DFT results

Compound & System & Functional & Remark & Dissociation energy at 0 K [eV] \\
\hline
gas-phase fragmentation of the CH$_{2}$OH⁻ anion to H⁻ and neutral HOCH & parent molecule: hydroxymethyl radical & ωB97M-V//ωB97X-D3(BJ) & not checked against measurements; the ion is at best metastable & 2.46 \\
anion bond dissociation (NbS⁻ → S + Nb⁻, gas phase) & - & ωB97M-V//ωB97X-D3(BJ) & not checked against measurements; a ground state's spin is unsure; spin-contaminated; an atom's spin-orbit lowering may be too small & 5.76 \\
gas-phase dissociation HCOOMe⁻ (in loosely held pieces) → O2CH + CH3⁻ & parent molecule: methyl formate & ωB97M-V//ωB97X-D3(BJ) & not checked against measurements; the ion is at best metastable & 3.61 \\
gas-phase dissociation MgCp(SH)⁺ → Mg(SH) + Cp⁺ & - & ωB97M-V//ωB97X-D3(BJ) & not checked against measurements & 3.30 \\